DFT results

With PBEsol on r²SCAN+rVV10 geometries, we obtain for rutile TiO2 with 4 interstitial H and 1 Ti vacancy in 16 formula units (stress-free C2/m cell, most stable ordering found, in the frame of the ideal rutile cell with a ≤ b) (remark: not checked against measurements) an average titanium Born charge along a of 5.93 e, an avg. Ti Born effective charge (BEC, bb component) of 5.93 e, a mean Born effective charge Z*_cc of Ti of 7.30 e, an average oxygen Born charge along a of -2.88 e, an avg. O Born effective charge (BEC, bb component) of -2.88 e and a mean Born effective charge Z*_cc of O of -3.52 e.

Calculations on the (P_C + Hᵢ) complex in 4H-SiC in P6₃mc (4H polytype, charge +1, spin 1/2, on the hexagonal site of C, about Cs symmetry, nucleus: Si with 3 C at 1.85 to 1.86 Å, 1 H at 1.95 Å and 1 P at 2.16 Å, 1.95 Å from the atom with the most spin) with PBEsol on HSE06 geometries (remark: this charge is never the stable one; the isotropic part lacks core polarization) yield a ²⁹Si isotropic hyperfine coupling constant of -61.8 MHz and a ²⁹Si dipolar hyperfine coupling T (A∥ = a_iso + 2T) of -3.19 MHz.

Calculations on a surface O atom (bonded to Si, and to Si of the adsorbate; 0.4 Å below the adsorbate-free surface's top heavy atom) beside the adsorbed product of the step O-H* + SiMe3(OMe) → O-SiMe2(OMe)* + CH4 on amorphous SiO₂ with 4.1 OH groups/nm² (adsorbed at a surface density of 0.69 × 10¹⁴ per cm²) with r²SCAN+rVV10 (remark: one small patch, and a learned potential made the glass; the surface is metastable, as it has a lower form; the product may have lower forms) yield a bond distance R(O–Si) of 1.60 Å and a r(O_surf–Si_ads) of 1.64 Å.

With RPBE//r²SCAN+rVV10, we obtain for the reaction 1/2 Br2(g) → Br(surface) on initially bare TiN(100), after adsorbing 16.8 Br per nm² (0.71 nm² cell) (remark: not checked against measurements; a rebuilt layer, which a real surface needn't reach; the slab may be too thin) an average reaction energy from zero to this coverage of -0.63 eV and an average reaction energy from 11.2 per nm² to this coverage of 0.20 eV.

Calculations on a Ga atom (bonded to 5 O; to 4 O without the defect; 2.99 Å from the defect) at an O vacancy (charge +2; the missing O was bonded to 2 In and 1 Ga; nearest metals In at 2.2 Å, In at 2.5 Å, Ga at 3.0 Å, Ga at 3.1 Å and In at 3.3 Å) in non-crystalline In–Ga–Zn oxide with [In]:[Ga]:[Zn] = 3:1:2 with LAK on r²SCAN geometries (remark: such values missed their lab check; a learned potential made the glass; includes a lasting rearrangement of the glass) yield a nuclear quadrupole coupling constant C_Q of ⁷¹Ga of 13.6 MHz.

Calculations on the reaction Al(CH2CHCH2)(CH3)* → Al(CH2CHCH2)* + CH3* on Al/Rh-terminated RhAl(110) with harmonic transition-state theory on RPBE//rev-vdW-DF2 yield a log10 of the rate constant of the forward reaction in s⁻¹ at 200 °C of 5.6, a log10 of the rate constant of the forward reaction in s⁻¹ at 300 °C of 7.1, a log10 of the rate constant of the forward reaction in s⁻¹ at 400 °C of 8.1 and a log10 k_b (s⁻¹ per site, unit coverages) at 300 °C of 9.0.

Calculations on the Agᵢ defect in monoclinic InAl₇N₈ in Cm (ordered compound, μ_i set to the pure elements) with rev-vdW-DF2 with HSE06 band edges (remark: a lower state may be missing; not checked against measurements) yield a formation energy (E_F = E_g/2) of 6.04 eV and a preferred defect charge q with the electron chemical potential at mid-gap of 1 e.

With r²SCAN+rVV10, we obtain for isolated tantalum atom on a free-standing hexagonal BN monolayer with a quadruple vacancy, formed by removing one N atom and the three atoms bonded to it (in its adsorbed configuration) (remark: this method missed its lab check) an atom–sheet distance, measured from the sheet's mid-plane of 0.00 Å.

Calculations on the Oᵢ defect in c-In₂O₃ (charge +1, spin 1/2, about C1 symmetry, nucleus: In with 6 O at 2.08 to 2.26 Å, 2.18 Å from the atom with the most spin) with HSE06 (remark: the isotropic part lacks core polarization) yield a smallest-magnitude principal component of the indium-115 hyperfine interaction of -35.3 MHz, an A(¹¹⁵In) principal value (second largest in magnitude) of -36.7 MHz and an A(¹¹⁵In) principal value (largest in magnitude) of -39.1 MHz.

Calculations on random vacancies on the W sublattice of hexagonal WC in P6̄m2 (11.8 defects per 100 lattice sites, i.e. 24% of the W sublattice) with PBEsol (remark: some light atoms bonded to each other; not fully relaxed) yield a N(E_F) of 0.32 states/(eV atom).

Calculations on the 180° domain wall on the (112̄0) plane in wurtzite CdS (armchair 180° wall, a-lattice strained biaxially by +3%, ⊥ P_s) with r²SCAN+rVV10 yield a mean bond length d_av of Cd away from the domain wall of 2.562 Å, a mean bond length of Cd at the wall of 2.569 Å and a mean Cd bond length at the transition state for domain-wall motion of 2.584 Å.

With ωB97X-D3(BJ), we obtain for the exit-channel complex of the gas-phase Rh(CH₂CHCH₂)₃ + SiH₂Cl₂ → Rh(CH₂CHCH₂)₂Cl + SiH₂ClCH₂CHCH₂ ligand exchange (singlet state) a r(Si–C) for the bond made in the reaction of 1.87 Å and a Mayer bond index of the Si-C bond that the reaction creates of 1.05.

Calculations on N on O's site in amorphous In-Ga-Zn oxide (In:Ga:Zn = 1:2:1) (at an O site originally bonded to Ga at 1.88 Å, Ga at 1.93 Å, Ga at 1.98 Å) with DD-PBE0 (remark: a learned potential made the glass; not checked against measurements, and a related check on crystals missed; one site in one model; includes a lasting rearrangement of the glass) yield a ΔE_rxn of O vacancy filling (½N₂ reference, charge 0 → -1, E_F = E_C, negative when favored) of -0.99 eV and a ΔE_rxn of O vacancy filling (½N₂ reference, charge +2 → -1, E_F = E_C, negative when favored) of -1.34 eV.

With scalar-relativistic CCSD(T), we obtain for the He–Ba pair (neutral atoms, isolated) (most stable electronic state found within the spin-unrestricted approach) (remark: unlike r2SCAN's) a N_α − N_β at R = 0.9 Å of 0.00, a N_α − N_β at R = 1 Å of 0.00 and a N_α − N_β at R = 1.1 Å of 0.00.

Calculations on the gas-phase dissociative electron attachment e⁻ + ZrMe(OMe) → Zr(OMe)⁻ + CH3 with CCSD(T)//ωB97X-D3(BJ) (remark: not checked against measurements; a ground state's spin is unsure) yield a thermodynamic threshold energy at 0 K of 2.28 eV.

With HSE06 on r²SCAN geometries, we obtain for a Zn atom (bonded to 4 O; 2.69 Å from the defect) at interstitial H (charge -1; as a hydroxyl; nearest metals Ga at 2.4 Å, In at 2.5 Å, In at 2.6 Å, Zn at 2.7 Å and In at 3.0 Å) in non-crystalline In–Ga–Zn oxide with [In]:[Ga]:[Zn] = 2:1:1 (remark: such values missed their lab check; a learned potential made the glass; it may ionize in a larger cell; metals trap two of the electrons, and in HSE06 such forms are almost never as stable as charge +1; the sign means little, as η is near 1) a zinc-67 quadrupolar coupling C_Q of 26.2 MHz.

Calculations on the gas-phase dissociative ionization e⁻ + RuI(CO)2 → Ru(CO)2⁺ + I + 2 e⁻ with ωB97M-V//ωB97X-D3(BJ) (remark: not checked against measurements) yield a thermodynamic threshold energy at 0 K of 10.02 eV.

With PBEsol + harmonic transition-state theory on rescaled r²SCAN geometries and vibrations, we obtain for C migration by the interstitial mechanism in Ni2Al3 in P-3m1 (in the fastest direction, within the (001) plane, under 1 bar each of CH4 and H2, as if the solution stayed dilute and no compound formed) (remark: not checked against measurements) a log₁₀ of the permeability Φ (atoms m⁻¹ s⁻¹) at 100 °C of -29.0, a log₁₀ of the permeability Φ (atoms m⁻¹ s⁻¹) at 400 °C of -3.7 and a log₁₀ of the permeability Φ (atoms m⁻¹ s⁻¹) at 800 °C of 8.3.

Calculations on the gas-phase dissociative ionization e⁻ + MoCl4(OMe) → MoCl4 + OCH3⁺ (rearranged) + 2 e⁻ with ωB97M-V//ωB97X-D3(BJ) (remark: not checked against measurements) yield a thermodynamic threshold energy at 0 K of 9.29 eV.

With TASK on r²SCAN geometries, we obtain for hexagonal SiC (4H, P6₃mc) with 3.0×10²¹ P atoms/cm³ occupying 6.25% of the Si positions (periodically repeated neutral dopants, k site coordinated by 4 C, r2SCAN lattice constants of the pristine host, site symmetry 3m, no SOC) (remark: the same calculation in HSE06 missed its lab check; another form is close in energy, and other methods may prefer it; the Fermi level is uncertain) a Fermi level position with respect to the valence band edge (E_F − E_v) of 3.317 eV.

Calculations on cubic SiC (3C, F-43m) doped with 7.6×10²⁰ cm⁻³ Sb (1.56% of the C sites) (periodically repeated neutral dopants, lattice constants fixed at the undoped r2SCAN values, no SOC) with r2SCAN (remark: not checked against measurements) yield a theoretical energy gap of the pure host crystal of 1.720 eV.

Calculations on one triplet O2 molecule in phosphosilicate glass (PSG) with P:Si = 1:8 (Si₃₂P₄O₇₄ model) (energetically preferred site in one glass model, centered 3.27 Å from the nearest atom of the unperturbed network, closest approach O–O at 3.20 Å) with r²SCAN+rVV10 (remark: not checked against measurements; the glass is a bond-switching model; the search can miss sites where the gas takes an electron or reacts) yield an E_sol (vs. free gas, < 0 if bound) of -0.30 eV and a vibrational zero-point contribution to the solution energy E_sol of 0.02 eV.

With r²SCAN-D4//ωB97X-D3(BJ), we obtain for the gas-phase dissociative ionization e⁻ + ZnMe(NEt2) → Zn(NEt2) + CH3⁺ + 2 e⁻ (remark: not checked against measurements) a thermodynamic threshold energy at 0 K of 13.21 eV.

With ωB97M-V/SMD//B3LYP-D4, we obtain for the aqueous reaction Ti(OH)₃-NHTi(OH)₃ + F⁻ (Ti–N cleavage, cluster model of an oxidized Ti nitride surface) (microsolvated by 3 extra waters, 1 mol/L etchant, metal binds the entering ligand first) (remark: this method missed its lab check; includes the metal's uptake of water; the metal may hold too few waters; forms with a further bridge, which can be much lower, were left out) an electronic energy of the reactant complex relative to the isolated reactants of -110.1 kJ/mol, an electronic energy of the first transition state (Ti-F bond formation) relative to the separated reactants of -103.3 kJ/mol, an INT electronic energy vs. separated reactants (non-water ligand added to metal, target bond unbroken) of -133.4 kJ/mol, a ΔE(TS2, Ti–N cleavage) relative to separated reactants of -106.6 kJ/mol and an E_elec(PC) rel. to isolated reactants of -160.1 kJ/mol.

Calculations on Br bound to a monovacancy in cubic Mo in Im3̄m (relative to the vacancy-free host, Br adjacent to 14 Mo, HBr as Br source and H₂ as by-product) with PBEsol on rescaled r²SCAN geometries (remark: not checked against measurements) yield a solution energy without ZPE correction of 3.20 eV and a solution energy with zero-point vibrational energy (ZPVE) evaluated at the r2SCAN level of 3.19 eV.

Calculations on an isolated [111] nanowire with a diameter of 1.19 nm, made of cubic W in Im3̄m (19 atoms per unit cell) with r2SCAN yield an average relaxation-induced bond strain with respect to the ideal as-cut geometry of -1.8 % and a largest center-to-center distance between atoms across the nanowire of 10.0 Å.

With LAK on r²SCAN geometries, we obtain for an O atom (bonded to 1 In, 1 Ga and 2 Zn; 3.83 Å from the defect) at an O vacancy (charge +2; the missing O was bonded to 1 In and 2 Zn; nearest metals Zn at 1.9 Å, Zn at 2.3 Å, In at 2.4 Å, Zn at 3.3 Å and In at 3.3 Å) in amorphous InGaZnO₄ quenched at 270 K/ps (remark: such values missed their lab check; a learned potential made the glass; the sign means little, as η is near 1) a ¹⁷O NMR quadrupolar coupling parameter C_Q of -2.07 MHz.

Calculations on the recoil ejection of GeH2 from the surface of Si0.5Ge0.5(100)-(2×1), with one H on each dimer atom, then modified (added HCl: 3.3 per nm²) (kick along the outward normal to the group GeH2 as a whole, which has 2 Ge-Ge bonds to the surface and whose Ge lies 3.37 Å below the highest atom, 1.22 nm² cell at 0 K, one trajectory after a recoil of 5.147 eV) with r²SCAN molecular dynamics yield an outward normal displacement Δz of GeH₂ at 249.87 fs of 3.5 Å, an outward normal displacement Δz of GeH₂ at 304.87 fs of 4.02 Å, an outward normal displacement Δz of GeH₂ at 355.47 fs of 4.5 Å and an outward normal displacement Δz of GeH₂ at 406.07 fs of 5 Å.

With r2SCAN, we obtain for sodium diffusing interstitially in cuprite Cu₂O (path: the lowest for long-range travel, charge +1) (remark: not checked against measurements) a migration barrier at a hydrostatic volumetric strain of -1.5% of 0.132 eV, a migration barrier at a hydrostatic volumetric strain of +1.5% of 0.163 eV, a migration energy at +2% biaxial strain in the (001) plane for the most favorable orientation of 0.159 eV, a migration energy at -1% strain under uniaxial stress along [110], most favorable orientation of 0.167 eV and a migration energy at +1% strain under uniaxial stress along [110], most favorable orientation of 0.173 eV.

Calculations on the gas-phase dissociation BCl(NMe3) → BCl + NMe3 with B2GP-PLYP-D3(BJ)//ωB97X-D3(BJ) (remark: not checked against measurements) yield a bond cleavage energy at 0 K of 0.55 eV.

With r²SCAN+rVV10, we obtain for the reaction Hf* + 4 F* + 3 HCl(g) → Hf vacancy + HfFCl3(g) + 3 HF(g) at a top Hf atom (originally bonded to 5 F and 1 O) on a-HfO₂ with 6.7 F/nm² (lateral cell area of 1.19 nm²) (remark: this method missed its lab check on which materials etch; one patch of a glass that a learned potential made; the surface is metastable, as it has a lower form) a net reaction energy per atom removed of 4.88 eV.

With B3LYP-D4/C-PCM with no outer waters, we obtain for the neutral complex [Zr(NO₂)(OH)₃(H₂O)₂] in water (distorted octahedral, singlet, ligand bound by 1 O; ligand, in any protonation state: nitrite) a Zr–O bond distance to the ligand of 2.296 Å, a shortest distance from Zr to a coordinated hydroxide oxygen of 1.987 Å, a largest Zr–O(hydroxido) bond distance of 1.993 Å, a shortest Zr–O(water) distance of 2.284 Å and a maximum Zr–O distance to coordinated water of 2.338 Å.